We ran r²SCAN on GaBiO₃ in No. 1 and found that its calculated band gap is 2.7 eV.